{"compound": "Ga1 In1 Na2 Se4", "space_group": "I-4", "method": "r²SCAN", "m_e* [m0]": 0.24}
{"compound": "B2 Fe1 Mn3", "space_group": "Fmm2", "system": "-1% (001) biaxial strain", "method": "HSE12s", "computed bandgap [eV]": 0.00}
{"compound": "Rh1 Ta5", "space_group": "C2/m", "method": "r²SCAN", "cell volume per atom [Å3/atom]": 17.2}
{"compound": "B2 In1 Sc6 Sn1", "space_group": "Fm-3m", "method": "PBEsol", "polycrystalline longitudinal sound velocity [km s⁻¹]": 6.328, "polycrystalline transverse sound velocity [km s⁻¹]": 3.925, "Debye temperature from elastic constants [K]": 477.0}
{"compound": "Al1 Ga1 In2 Se4", "space_group": "I-42m", "method": "PBEsol", "DOS within ~0.2 eV of E_F [states/eV per atom]": 0.057}
{"compound": "In2 Te5", "space_group": "I4/m", "method": "PBEsol", "m_e* [m0]": 0.30}
{"compound": "Cd6 Co2 Ni3 Rh1", "space_group": "Immm", "method": "PBEsol", "formation energy [eV per atom]": 0.14}
{"compound": "IrNi", "space_group": "P4/mmm", "system": "on the lattice of IrRh", "method": "r2SCAN+rVV10", "c-axis Drude plasma frequency [eV]": 6.069, "bulk resistivity × MFP, directional mean [10⁻¹⁶ Ω m²]": 5.383, "product of resistivity and electron mean free path in the ab plane [10⁻¹⁶ Ω m²]": 4.960, "ρλ product along [001] [10⁻¹⁶ Ω m²]": 6.490}